a bilayer of α-In2Se3 (fourfold side up) on α-In2Se3 (fourfold side down) in AbBcA AcBbA stacking (at +2% biaxial strain, sites lettered from the bottom, anions in capitals) was studied in rev-vdW-DF2 (remark: not checked against measurements; sensitive to the choice of valence shells), where its ΔE vs. AbBcA BaCcB stacking equals 123.65 meV per unit cell and its vdW gap d_vdW (atomic plane to atomic plane) equals 3.819 angstrom.